We ran DFT-HSE06 on the N–Se complex (NSi–SeSi) in diamond cubic silicon (Fd-3m, cubic) (ground-state configuration in each charge state) (remark: a charge isn't stable at this strain) and found that its formation energy relative to the unstrained crystal at -2% biaxial strain in the (001) plane, most stable orientation, defect charge 0 is -360 meV and its formation energy relative to the unstrained crystal at +2% biaxial strain in the (001) plane, most stable orientation, defect charge 0 is 187 meV.